| formula | case | functional | remark | result |
|---|---|---|---|---|
| gaseous TiCl4 | name: titanium tetrachloride | binary-encounter-Bethe (BEB) theory on Hartree-Fock orbitals with an ωB97M-V threshold | not checked against measurements; Hartree-Fock's electronic state may differ from DFT's | peak electron-impact TICS 14.7 Å²; E(σ_max) for electron-impact ionization 73 eV |
| gaseous MoCl3(OiPr) | name: trichloro(isopropoxo)molybdenum | binary-encounter-Bethe (BEB) theory on Hartree-Fock orbitals with an ωB97M-V threshold | not checked against measurements; Hartree-Fock's electronic state may differ from DFT's | peak electron-impact TICS 21.4 Å²; E(σ_max) for electron-impact ionization 78 eV |
| gaseous ZnMe(vinyl) | name: methyl(vinyl)zinc | binary-encounter-Bethe (BEB) theory on Hartree-Fock orbitals with an ωB97M-V threshold | not checked against measurements | peak electron-impact TICS 10.7 Å²; E(σ_max) for electron-impact ionization 75 eV |
| gaseous GaCl3(thf) | name: trichloro(tetrahydrofuran)gallium | binary-encounter-Bethe (BEB) theory on Hartree-Fock orbitals with an ωB97M-V threshold | not checked against measurements | peak electron-impact TICS 22.0 Å²; E(σ_max) for electron-impact ionization 78 eV |
| gaseous MoSCl2 | name: dichlorosulfidomolybdenum | binary-encounter-Bethe (BEB) theory on Hartree-Fock orbitals with an ωB97M-V threshold | not checked against measurements; Hartree-Fock's electronic state may differ from DFT's | peak electron-impact TICS 13.5 Å²; E(σ_max) for electron-impact ionization 70 eV |
| gaseous Zr(NEt2)4 | name: tetrakis(diethylamido)zirconium | binary-encounter-Bethe (BEB) theory on Hartree-Fock orbitals with an ωB97M-V threshold | not checked against measurements; Hartree-Fock's electronic state may differ from DFT's | peak electron-impact TICS 55.7 Å²; E(σ_max) for electron-impact ionization 76 eV |
| gaseous LaCl2(SH) | name: dichloro(sulfanyl)lanthanum | binary-encounter-Bethe (BEB) theory on Hartree-Fock orbitals with an ωB97M-V threshold | not checked against measurements; Hartree-Fock's electronic state may differ from DFT's | peak electron-impact TICS 15.2 Å²; E(σ_max) for electron-impact ionization 66 eV |
| gaseous Sb(NH2)3 | name: triamidoantimony | binary-encounter-Bethe (BEB) theory on Hartree-Fock orbitals with an ωB97M-V threshold | not checked against measurements | peak electron-impact TICS 11.9 Å²; E(σ_max) for electron-impact ionization 72 eV |
| gaseous HNiPr2 | name: diisopropylamine | binary-encounter-Bethe (BEB) theory on Hartree-Fock orbitals with an ωB97M-V threshold | - | peak electron-impact TICS 18.4 Å² |
| gaseous ZrCl3(OAc) | name: (acetato)trichlorozirconium | binary-encounter-Bethe (BEB) theory on Hartree-Fock orbitals with an ωB97M-V threshold | not checked against measurements; Hartree-Fock's electronic state may differ from DFT's | peak electron-impact TICS 18.5 Å²; E(σ_max) for electron-impact ionization 80 eV |
| gaseous SeI3 | name: selenium triiodide | binary-encounter-Bethe (BEB) theory on Hartree-Fock orbitals with an ωB97M-V threshold | not checked against measurements | peak electron-impact TICS 19.5 Å²; E(σ_max) for electron-impact ionization 54 eV |
| gaseous PbF | name: lead monofluoride | binary-encounter-Bethe (BEB) theory on Hartree-Fock orbitals with an ωB97M-V threshold | not checked against measurements; too low, as an outer core shell is left out | peak electron-impact TICS 4.87 Å²; E(σ_max) for electron-impact ionization 68 eV |
| gaseous Ga(vinyl)2 | name: divinylgallium | binary-encounter-Bethe (BEB) theory on Hartree-Fock orbitals with an ωB97M-V threshold | not checked against measurements | peak electron-impact TICS 13.1 Å²; E(σ_max) for electron-impact ionization 70 eV |
| gaseous Sb4 | name: tetraantimony | binary-encounter-Bethe (BEB) theory on Hartree-Fock orbitals with an ωB97M-V threshold | not checked against measurements | peak electron-impact TICS 21.5 Å²; E(σ_max) for electron-impact ionization 44 eV |
| gaseous MoO2Cl(NEtMe) | name: chloro(ethylmethylamido)dioxomolybdenum | binary-encounter-Bethe (BEB) theory on Hartree-Fock orbitals with an ωB97M-V threshold | not checked against measurements; Hartree-Fock's electronic state may differ from DFT's | peak electron-impact TICS 18.3 Å²; E(σ_max) for electron-impact ionization 84 eV |
| gaseous Mo(CO)(PH3) | name: carbonyl(phosphine)molybdenum | binary-encounter-Bethe (BEB) theory on Hartree-Fock orbitals with an ωB97M-V threshold | not checked against measurements; Hartree-Fock's electronic state may differ from DFT's; a ground state's spin is unsure | peak electron-impact TICS 14.3 Å²; E(σ_max) for electron-impact ionization 68 eV |